Simulation summary

With r²SCAN-D4//ωB97X-D3(BJ), we obtain for the gas-phase dissociation BMe2(PH3) → BMe(PH3) + CH3 (remark: not checked against measurements; a ground state's spin is unsure) a bond dissociation energy at 0 K of 3.60 eV.

With CCSD(T)//ωB97X-D3(BJ), we obtain for the gas-phase dissociation Nb(NtBu)H → NbH + NtBu (remark: not checked against measurements; some of this molecule's thresholds have a large triples correction) a bond dissociation energy at 0 K of 5.69 eV.

With PBE0-D3(BJ)//ωB97X-D3(BJ), we obtain for the gas-phase dissociation Hf(MeCp)(NMe2) → Hf(MeCp) + NMe2 (remark: not checked against measurements; a ground state's spin is unsure) a bond dissociation energy at 0 K of 3.77 eV.

Calculations on the gas-phase dissociation GaMe2(dmae) → GaMe2 + dmae (dmae: 2-dimethylaminoethoxo) with PBE0-D3(BJ)//ωB97X-D3(BJ) (remark: not checked against measurements) yield a bond dissociation energy at 0 K of 4.44 eV.

Calculations on the gas-phase bond fission of SiCl3Br yielding SiCl3 + Br with CCSD(T)//ωB97X-D3(BJ) (remark: not checked against measurements) yield a bond dissociation energy at 0 K of 3.91 eV.

With PBE0-D3(BJ)//ωB97X-D3(BJ), we obtain for the gas-phase bond fission of BF3 yielding BF2 + F (remark: not checked against measurements) a bond dissociation energy at 0 K of 7.11 eV.

Calculations on the gas-phase bond fission of AsO(OH)2 yielding As(OH)2 + O with CCSD(T)//ωB97X-D3(BJ) (remark: not checked against measurements) yield a bond dissociation energy at 0 K of 3.64 eV.

Calculations on the gas-phase bond fission of MnI(CO)3 yielding Mn(CO)3 + I with B2GP-PLYP-D3(BJ)//ωB97X-D3(BJ) (remark: not checked against measurements; the double hybrid and the other functionals disagree; a ground state's spin is unsure; spin-contaminated) yield a bond dissociation energy at 0 K of 3.74 eV.

With PBE0-D3(BJ)//ωB97X-D3(BJ), we obtain for the gas-phase bond fission of HfF4(NH3) yielding HfF3(NH3) + F (remark: not checked against measurements) a bond dissociation energy at 0 K of 6.86 eV.

Calculations on the gas-phase bond fission of TaO2(OH) yielding TaO(OH) + O with B2GP-PLYP-D3(BJ)//ωB97X-D3(BJ) (remark: not checked against measurements) yield a bond dissociation energy at 0 K of 6.81 eV.

Calculations on the gas-phase dissociation SiH3(SH) → SiH2(SH) + H with B2GP-PLYP-D3(BJ)//ωB97X-D3(BJ) (remark: not checked against measurements) yield a bond dissociation energy at 0 K of 3.73 eV.

With r²SCAN-D4//ωB97X-D3(BJ), we obtain for the gas-phase bond fission of RuH2Cl yielding RuH2 + Cl (remark: not checked against measurements; a species has a lower, rearranged form) a bond dissociation energy at 0 K of 3.57 eV.

With PBE0-D3(BJ)//ωB97X-D3(BJ), we obtain for the gas-phase bond fission of HfH2Cl2 yielding HfH2Cl + Cl (remark: not checked against measurements) a bond dissociation energy at 0 K of 5.47 eV.

Calculations on the gas-phase bond fission of Nb(O)H3 yielding Nb(O)H2 + H with r²SCAN-D4//ωB97X-D3(BJ) (remark: not checked against measurements) yield a bond dissociation energy at 0 K of 2.88 eV.

With r²SCAN-D4//ωB97X-D3(BJ), we obtain for the gas-phase dissociation SiH(NH2)2 → SiH(NH2) + NH2 (remark: not checked against measurements) a bond dissociation energy at 0 K of 2.90 eV.

With CCSD(T)//ωB97X-D3(BJ), we obtain for the gas-phase bond fission of SiF2 yielding SiF + F (remark: not checked against measurements) a bond dissociation energy at 0 K of 6.62 eV.

Calculations on the gas-phase dissociation OsMe → Os + CH3 with CCSD(T)//ωB97X-D3(BJ) (remark: not checked against measurements) yield a bond dissociation energy at 0 K of 2.36 eV.

With CCSD(T)//ωB97X-D3(BJ), we obtain for the gas-phase dissociation dmp → CH2NMe2 + C2H4 (parent molecule: 3-dimethylaminopropyl radical) (remark: not checked against measurements) a bond dissociation energy at 0 K of 0.61 eV.

With r²SCAN-D4//ωB97X-D3(BJ), we obtain for the gas-phase dissociation SiH2(NHMe2) → SiH2 + HNMe2 (remark: not checked against measurements) a bond dissociation energy at 0 K of 1.53 eV.

With ωB97M-V//ωB97X-D3(BJ), we obtain for the unimolecular gas-phase decomposition of WCl2(OH) to WCl2 + OH (remark: not checked against measurements; a ground state's spin is unsure) a bond dissociation energy at 0 K of 4.85 eV.

With CCSD(T)//ωB97X-D3(BJ), we obtain for the unimolecular gas-phase decomposition of SiF2(SH) to SiF2 + SH (remark: not checked against measurements) a bond dissociation energy at 0 K of 1.72 eV.

Calculations on the gas-phase dissociation AsMe2(SMe) → AsMe(SMe) + CH3 with r²SCAN-D4//ωB97X-D3(BJ) (remark: not checked against measurements) yield a bond dissociation energy at 0 K of 2.31 eV.

With PBE0-D3(BJ)//ωB97X-D3(BJ), we obtain for the gas-phase bond fission of TiCl2(OH)2 yielding TiCl(OH)2 + Cl (remark: not checked against measurements) a bond dissociation energy at 0 K of 4.01 eV.

With r²SCAN-D4//ωB97X-D3(BJ), we obtain for the gas-phase bond fission of CH3CCl3 yielding CCl3CH2 + H (parent molecule: 1,1,1-trichloroethane) (remark: not checked against measurements) a bond dissociation energy at 0 K of 4.14 eV.

Calculations on the gas-phase dissociation Ta(SiMe3)F4 → TaF4 + SiMe3 with r²SCAN-D4//ωB97X-D3(BJ) (remark: not checked against measurements) yield a bond dissociation energy at 0 K of 2.41 eV.

Calculations on the gas-phase dissociation GeMe3Cl → GeMe2Cl + CH3 with CCSD(T)//ωB97X-D3(BJ) (remark: not checked against measurements) yield a bond dissociation energy at 0 K of 3.47 eV.

With PBE0-D3(BJ)//ωB97X-D3(BJ), we obtain for the gas-phase bond fission of ZrHF yielding ZrF + H (remark: not checked against measurements; a ground state's spin is unsure) a bond dissociation energy at 0 K of 3.13 eV.

With r²SCAN-D4//ωB97X-D3(BJ), we obtain for the gas-phase bond fission of TaOCl2 yielding TaOCl + Cl (remark: not checked against measurements; a ground state's spin is unsure; lacks the spin-orbit correction) a bond dissociation energy at 0 K of 5.45 eV.

Calculations on the gas-phase dissociation SnH2(iPr) → SnH(iPr) + H with B2GP-PLYP-D3(BJ)//ωB97X-D3(BJ) (remark: not checked against measurements) yield a bond dissociation energy at 0 K of 1.92 eV.

Calculations on the unimolecular gas-phase decomposition of IrH(PF3)3 to IrH(PF3)2 + PF3 with r²SCAN-D4//ωB97X-D3(BJ) (remark: not checked against measurements) yield a bond dissociation energy at 0 K of 2.30 eV.

Calculations on the gas-phase dissociation MeSH → CH3 + SH (parent molecule: methanethiol) with PBE0-D3(BJ)//ωB97X-D3(BJ) (remark: not checked against measurements) yield a bond dissociation energy at 0 K of 3.11 eV.

With PBE0-D3(BJ)//ωB97X-D3(BJ), we obtain for the unimolecular gas-phase decomposition of GaCl(AsH3) to GaCl + AsH3 (remark: not checked against measurements) a bond dissociation energy at 0 K of 0.15 eV.